DFT results

r2SCAN+rVV10 shifted to the HSE06 gap predicts that PmBr$_{2}$F (R3m) has an index of refraction at 589 nm for light polarized perpendicular to the c-axis of 1.94 and a refractive index at 589 nm for light polarized along c of 1.93.
r2SCAN shifted to the HSE06 gap predicts that MgV$_{2}$Co$_{3}$Sb$_{3}$ (Cc) has a refractive index n at 5° from [100] (λ = 589 nm) of 5.78, a n (λ = 589 nm, E nearly ⊥ ab) of 5.94 and a refractive index n along [010] at λ = 589 nm of 6.05.
r2SCAN shifted to the HSE06 gap gives CaWN3 (C2/m) a refractive index n along [010] at λ = 589 nm of 2.49, a refractive index (589 nm, 31° from c) of 2.75 and a refractive index n at 15° from [100] (λ = 589 nm) of 4.05.
r2SCAN shifted to the HSE06 gap gives CsTlSO$_{4}$ (Cmcm) a RI at 589 nm (along a) of 1.74, a refractive index n along [010] at λ = 589 nm of 1.76 and a refractive index at 589 nm for light polarized along c of 1.76.